Simulation summary

CdSnS2 (space group P4/mmm, tetragonal), neutral S_Sn, 32-atom cell, chemical potentials of the pure elements by r²SCAN (remark: doubtful: it includes the strain energy of another functional's geometry) -> formation energy 2.07 eV
Rb2ZrBr6 (space group I4/m, tetragonal), neutral Ar_i, 36-atom cell, chemical potentials of the pure elements by r²SCAN -> formation energy 0.91 eV
MgHgSe2 (space group P21/m), neutral Mg vacancy, 32-atom cell, from the pure elements by HSE (remark: doubtful: it includes the strain energy of another functional's geometry) -> formation energy 4.95 eV
HfI3 (space group P-31m, trigonal), neutral V_Hf, I-rich limit, 24-atom supercell by PET-OMAD-S+D3(BJ) (machine-learned potential) -> formation energy -4.05 eV
quadruple perovskite YV4Cu3O12, neutral Vac_O, 40-atom cell, chemical potentials of the pure elements by r2SCAN+D3(BJ) (remark: doubtful: it includes the strain energy of another functional's geometry) -> formation energy 4.20 eV
AgNi2GaF8 (space group Cmmm, orthorhombic), neutral Ag_Ni, 24-atom cell, chemical potentials of the pure elements by r²SCAN -> formation energy 2.23 eV
AgSn4Sb5 (space group I4/mmm, tetragonal), neutral Ag_Sn (site 1 of 2), 50-atom cell, chemical potentials of the pure elements by rSCAN (remark: doubtful: it includes the strain energy of another functional's geometry) -> formation energy 0.24 eV
La6GeP2Te3 (space group P-1), neutral La vacancy (next to 2 Ge, 1 P and 3 Te), 36-atom cell, from the pure elements by PET-MAD-S 1.6 (machine-learned potential) -> formation energy 3.89 eV
HfPtPd2 (space group Cmcm, orthorhombic), neutral V_Hf, 32-atom cell, chemical potentials of the pure elements by GGA-PBEsol -> formation energy 5.17 eV
Ag3Zn3In (space group P63/m, hexagonal), neutral In_Zn, 28-atom cell, chemical potentials of the pure elements by MACE-MPA-0 (machine-learned potential) -> formation energy 0.33 eV
Ba6Sr2Pd (space group Fm-3m, cubic), neutral Sr_Ba, 36-atom cell, chemical potentials of the pure elements by r²SCAN -> formation energy -0.02 eV
AgAlSiTe4 (space group I-4, tetragonal), neutral V_Al, 35-atom cell, chemical potentials of the pure elements by SevenNet-l3i5 (machine-learned potential) -> formation energy 1.92 eV
ScIn4GaN6 (space group Cm, monoclinic), neutral Sc_In (site 3 of 4), 36-atom cell, chemical potentials of the pure elements by r²SCAN -> formation energy -3.63 eV
In6GaP5As2 (space group Cm, monoclinic), neutral Ga_As (site 2 of 2), 42-atom cell, chemical potentials of the pure elements by rMS-RPBEl (remark: doubtful: it includes the strain energy of another functional's geometry) -> formation energy 1.78 eV
ordered Mg2Sn0.5Si0.5O4 (space group P3m1, trigonal), neutral V_Mg (site 2 of 2), 42-atom cell, chemical potentials of the pure elements by GAM -> formation energy 8.97 eV
cubic CuCr2O4, neutral H_i, 28-atom cell, chemical potentials of the pure elements by r2SCAN+rVV10 -> formation energy -0.08 eV
ordered In0.125Ga0.375Al0.5As (space group C2, monoclinic), neutral Ga_Al (site 3 of 3), 32-atom cell, chemical potentials of the pure elements by GGA-PBEsol -> formation energy 0.25 eV
Fe6BGe2 (space group P-62m, hexagonal), neutral Fe_Ge, 27-atom cell, chemical potentials of the pure elements by GGA-PBEsol -> formation energy 1.35 eV
Pb4Sn3S7 (space group Cm), neutral Pb vacancy (site 3 of 4), 42-atom cell, from the pure elements by PET-MAD-S 1.6 (machine-learned potential) -> formation energy 0.95 eV
Pd13Tl9 (space group P-3m1, trigonal), neutral V_Pd (site 2 of 4), Tl-rich limit, 44-atom supercell by SevenNet-0 (machine-learned potential) -> formation energy 0.19 eV
Ta5C2N3 (space group P-6m2, hexagonal), neutral V_N (site 2 of 2), 40-atom cell, chemical potentials of the pure elements by r²SCAN -> formation energy 4.65 eV
Fe2IrCo5 (space group I4/mmm, tetragonal), neutral Co_Fe, 32-atom cell, chemical potentials of the pure elements by r²SCAN -> formation energy 0.39 eV
NaMnO4 (space group P21/c, monoclinic), neutral V_Na, 24-atom cell, chemical potentials of the pure elements by MS-B86bl (remark: doubtful: it includes the strain energy of another functional's geometry) -> formation energy 5.24 eV
Ca3Mg2Ag (space group P4/mmm), neutral Ca vacancy (13-fold site), 24-atom cell, from the pure elements by HSE (remark: doubtful: it includes the strain energy of another functional's geometry) -> formation energy 0.90 eV